DFT results

(100)-oriented Ni2ZrSi2 surface in No. 129, film thickness 5.7 Å by r2SCAN+rVV10 => theoretical band gap 0.00 eV
rhombohedral BiBaO3 in No. 148, Al incorporated on the Bi sublattice (site 1 of 2), 1 in every 8 substituted by PET-MAD-S 1.6 (machine-learned potential) => ΔE_sub -3.32 eV
Al2GaHf in No. 139, Cd incorporated on the Al sublattice, 1 in every 18 substituted by r²SCAN => ΔE_sub 1.03 eV
CrP, (100) thin film, approx. thickness 9 Å, Mo instead of the outermost Cr by HSE06 => WF 4.79 eV
RhPd8 in I4/mmm, (100) surface, 8.2 Å film by r²SCAN => WF 4.77 eV
ZnY3N in No. 62, Ga incorporated on the Zn sublattice, 1 in every 8 substituted by BEEF-vdW (remark: doubtful: the average over energy may be far from the value at the Fermi level itself, and can even change the other way) => electronic DOS in a window of about ±0.4 eV centered on the Fermi energy 0.402 states/eV per atom
Cs2CuAuCl2Br4 in I4/mmm, (100) surface, 11.2 Å film by HSEsol => theoretical Eg (direct) 1.508 eV
FePt2 in I4/mmm, (101) surface, 13.2 Å film by rVV10 (remark: doubtful: it includes the strain energy of another functional's geometry) => specific surface energy 2.12 J/m2
Zn2Cd2SSe3 in No. 156 by HSE06 => theoretical widest band gap in the vicinity of the Fermi level 1.870 eV, theoretical energy separation between the highest filled and lowest empty states 1.870 eV
TaMnCo2 in Fm-3m, (110) surface, 6.2 Å film by HISS => theoretical band gap 0.00 eV
Pd2BaP4 in No. 139 by r²SCAN => electronic DOS in a window of about ±0.2 eV centered on the Fermi energy 0.270 states/eV per atom
(11-20)-oriented Ga3B2NP4 surface in No. 160, film thickness 6.9 Å by r²SCAN => specific surface energy 0.76 J/m2